Computed values

Formula, Symmetry, Case, Functional, "Single-atom (Einstein) wavenumber (stiffest axis, with all other atoms held) [cm-1]"
alpha-quartz SiO2, P3221, "Hf on Si's site next to interstitial O, charge 0, C1 symmetry, atom: the defect's O, with 1 O and 1 Hf as neighbours", RPBE at r²SCAN's lattice, 592